## wurtzite GaN doped with 50% Sc on the cation sites, (0001) film with ε$_{xx}$ = ε$_{yy}$ = 0% in the film plane, one Ga$_{24}$Sc$_{24}$N$_{48}$ SQS supercell, all dipoles reversed together via the layered hexagonal structure
HSE06 on r2SCAN+rVV10 geometries results
theoretical band gap (at the transition state): 2.54 eV

## lakargiite (CaZrO$_{3}$)
PBEsol results
remark: this method missed its lab check
theoretical band gap: 4.01 eV

## Y-doped m-Hf$_{0.5}$Zr$_{0.5}$O$_{2}$ (space group P21/c), 6.25 cat.% Y, with 1.56% compensating and 3.12% uncompensated vacancies on the O sites, cell and ions relaxed to zero stress, single Hf$_{15}$Zr$_{15}$Y$_{2}$O$_{61}$ SQS cell
HSE06 on r2SCAN+rVV10 geometries results
remark: not checked against measurements; a structure wasn't relaxed in its final electronic state; an electronic state is unsure
theoretical band gap (counting any defect levels): 1.36 eV

## wurtzite GaN doped with 8.33% La on the cation sites, (0001) film, 0% epitaxial strain, one Ga$_{44}$La$_{4}$N$_{48}$ SQS supercell
r2SCAN results
remark: the same calculation in HSE06 missed its lab check
theoretical band gap (counting any defect levels): 1.88 eV

## tetragonal (P42/nmc) ZrO2 with Gd on 6.25% of the cation sites and Nb on 6.25% of the cation sites, stress-free, one quasi-random Zr28Gd2Nb2O64 cell
LDA results
remark: not checked against measurements; 4f levels left out
theoretical band gap (counting any defect levels): 3.27 eV

## wurtzite AlN doped with 8.33% Dy on the cation sites, unstressed, one Al$_{44}$Dy$_{4}$N$_{48}$ SQS, uniform polarity inversion across the flat-layer hexagonal state
HSE06 on r2SCAN+rVV10 geometries results
remark: 4f levels left out
theoretical band gap (at the transition state): 4.02 eV

## cubic rocksalt (B1) Al$_{0.75}$Sc$_{0.25}$N with 8.33% lutetium substitution on the cation sublattice, cell and ions relaxed to zero stress, single Al$_{32}$Sc$_{12}$Lu$_{4}$N$_{48}$ SQS cell
HSE06 on r2SCAN+rVV10 geometries results
remark: this method missed its lab check
theoretical band gap (counting any defect levels): 2.36 eV

## vacancy-compensated La-doped Hf$_{0.5}$Zr$_{0.5}$O$_{2}$ in the antipolar Pbca structure, 6.25% La on cation sites, 1.56% V_O on O sites, in-plane cell vectors of the polar phase's (001) plane scaled by +2% biaxial strain, own orientation of lowest energy, one special quasi-random Hf$_{15}$Zr$_{15}$La$_{2}$O$_{63}$ cell
r2SCAN+rVV10 results
remark: not checked against measurements
theoretical band gap (counting any defect levels): 4.14 eV

## vacancy-compensated Al-doped HfO$_{2}$ in the antipolar Pbca structure, 6.25% Al on cation sites, 1.56% V_O on O sites, in-plane cell vectors of the polar phase's (001) plane scaled by 0% biaxial strain, own orientation of lowest energy, one special quasi-random Hf$_{30}$Al$_{2}$O$_{63}$ cell
r2SCAN results
remark: not checked against measurements
theoretical band gap (counting any defect levels): 4.30 eV

## 180° domain wall on the (31-40) plane in wurtzite MgTe, IDB* wall with one kink per 3.5 unit cells, moving by kink propagation, +3% biaxial strain in the basal plane
r2SCAN+rVV10 results
remark: not checked against measurements; small changes of the gap are unreliable
theoretical band gap (of a single domain, on the supercell's k-mesh): 2.79 eV
theoretical band gap (with the walls, on the supercell's k-mesh): 2.76 eV
valence band edge relative to a single domain's: 0.03 eV
conduction band edge relative to a single domain's: 0.00 eV

## wurtzite Al$_{0.67}$Sc$_{0.33}$N doped with 8.33% Y on the cation sites, (0001) film with ε$_{xx}$ = ε$_{yy}$ = -1% in the film plane, one Al$_{28}$Sc$_{16}$Y$_{4}$N$_{48}$ SQS supercell, all dipoles reversed together via the layered hexagonal structure
HSE06 on r2SCAN+rVV10 geometries results
theoretical band gap (at the transition state): 2.20 eV

## tetragonal polymorph of HfO$_{2}$ (P42/nmc) with germanium replacing 18.8% of the host cations, cell and ions relaxed to zero stress, single Hf$_{26}$Ge$_{6}$O$_{64}$ SQS cell
LDA results
remark: not checked against measurements; the tetragonal cell is distorted, and is tetragonal only on average
theoretical band gap (counting any defect levels): 3.54 eV

## the 180° domain wall on (10-10) in wurtzite LiI, the zigzag inversion boundary IDB*
r2SCAN+rVV10 results
remark: not checked against measurements; small changes of the gap are unreliable
theoretical band gap (of a single domain, on the supercell's k-mesh): 5.04 eV
theoretical band gap (with the walls, on the supercell's k-mesh): 5.01 eV
valence band edge relative to a single domain's: 0.03 eV
conduction band edge relative to a single domain's: 0.00 eV

## 180° domain wall on the (21-30) plane in wurtzite AgI, IDB* wall with one kink per 2.5 unit cells, moving by kink propagation, +3% biaxial strain in the basal plane
r2SCAN+rVV10 results
remark: not checked against measurements; small changes of the gap are unreliable
theoretical band gap (of a single domain, on the supercell's k-mesh): 1.82 eV
theoretical band gap (with the walls, on the supercell's k-mesh): 1.80 eV
valence band edge relative to a single domain's: -0.02 eV
conduction band edge relative to a single domain's: -0.05 eV

## tetragonal polymorph of HfO$_{2}$ (P42/nmc) with titanium replacing 6.25% of the host cations, in-plane cell vectors of the polar phase's (001) plane scaled by -3% biaxial strain, own orientation of lowest energy, one special quasi-random Hf$_{30}$Ti$_{2}$O$_{64}$ cell
r2SCAN+rVV10 results
remark: not checked against measurements; the tetragonal cell is distorted, and is tetragonal only on average
theoretical band gap (counting any defect levels): 3.89 eV

## AlN in the rock-salt (B1) structure with O replacing 6.25% of the anions and 2.08% of the cation sites left vacant for charge compensation, no applied stress or strain, modeled with an Al$_{47}$N$_{45}$O$_{3}$ cell
LDA results
remark: the same calculation in HSE06 missed its lab check
theoretical band gap (counting any defect levels): 4.61 eV